Computed values

| Compound | System | Theory | Remark | Gibbs free energy of the reactant complex relative to the separated reactants at 25 °C [kJ mol⁻¹] | Free energy of the Ge–F bond-forming transition state TS1 relative to the isolated reactants at 25 °C [kJ mol⁻¹] | ΔG(separated reactants → intermediate adduct) at 25 °C [kJ mol⁻¹] | ΔG_TS2 (Ge-O breaking + 2 H transfers, T = 25 °C, relative to the free reactants) [kJ mol⁻¹] | G_rel of the product complex (25 °C, reference: infinitely separated reactants) [kJ mol⁻¹] |
|---|---|---|---|---|---|---|---|---|
| Ge–O bond cleavage in Ge(OGeH3)(OH)2-OGeH3 (a cluster model of GeO2) by F⁻ in aqueous solution | extra explicit waters: 3, etchant: 1 M, mechanism: associative | ωB97M-V/SMD//B3LYP-D4 | this method missed its lab check | 20.8 | 27.4 | 14.1 | 71.3 | 19.9 |